Simulation summary

We ran DFT-PBE on Mn3Ge in Pm-3m and found that its electronic density of states near the Fermi level (within about 0.2 eV) is 1.069 states/eV per atom, its mean carrier speed at the Fermi energy is 1.911 10⁵ m/s, its spin polarisation near the Fermi level is 59.26 % and its max. atomic spin moment m$_{s}$ is 1.685 μ_B. Experiment gives Mn3Ge (hexagonal, P63/mmc) an ordered moment of 2 μB (for Mn, neutron diffraction).